Simulation summary

Task: estimate the optB88-vdW result for monoclinic TaVSi6C8 [Pm] (-3% uniaxial strain along [100]).
Answer: net magnetic moment 0.1 μB per atom

Task: estimate the optB86b-vdW result for Mn3Ag2 [I4/mmm] (remark: doubtful).
Answer: net magnetic moment 1.0 μB per atom

Task: estimate the HSE06 hybrid DFT result for orthorhombic FrKMnF5 [Pmmm] (+5.4% shear strain between [001] and [100]).
Answer: net magnetic moment 0.0 μB per atom

Q: What does DFT (PBEsol) give for tetragonal ordered Mn3Si0.5Ge0.5C [I-42m] (remark: doubtful)?
A: The net magnetic moment is 0.2 μB per atom.

Task: estimate the r2SCAN meta-GGA result for hexagonal Mn4CuC2As [P-6m2].
Answer: net magnetic moment 1.3 μB per atom

Q: What does rVV10 give for Co2AlSi [Fm-3m] (spins alternating (110) planes)?
A: The net magnetic moment is 0.0 μB per atom.

In experiments on BiFeO3 (perovskite), the saturation moment per atom is 0.01 μB (in a saturating field, 5 K, weak ferromagnetism of canted antiferromagnet, epitaxial film, SQUID magnetometry).
Task: estimate the vdW-DF-C09 result for rhombohedral bismuth ferrite.
Answer: net magnetic moment 0.0 μB per atom

Q: What does WC give for Mn3Fe3PtNi [P4mm]?
A: The net magnetic moment is 2.3 μB per atom.

Task: estimate the HSE06 hybrid DFT result for hexagonal FeCo3 [P63/mmc].
Answer: net magnetic moment 2.3 μB per atom

Task: estimate the rMS-RPBEl result for monoclinic GdCoC2 [Cc].
Answer: net magnetic moment 1.8 μB per atom

Task: estimate the HSE06 hybrid DFT result for trigonal Cr4ZrSe8 [P-3m1] (+1.5% biaxial strain in the (0001) plane).
Answer: net magnetic moment 0.9 μB per atom

Task: estimate the DFT-LDA result for CrAu2 [I4/mmm] (+1.2% uniaxial strain along [001]).
Answer: net magnetic moment 0.0 μB per atom

Task: estimate the r2SCAN meta-GGA result for FeCo4Pt [P6/mmm].
Answer: net magnetic moment 1.8 μB per atom

Q: What does DFT (PBEsol) give for cubic Mn4CoCu7Al4 [P-43m]?
A: The net magnetic moment is 0.9 μB per atom.

Q: What does r2SCAN meta-GGA give for Co5NiO8 [R3m]?
A: The net magnetic moment is 0.1 μB per atom.

Q: What does DFT-LDA give for tetragonal RuFe2AlC [P4/mmm] (spins 120° spiral)?
A: The net magnetic moment is 0.0 μB per atom.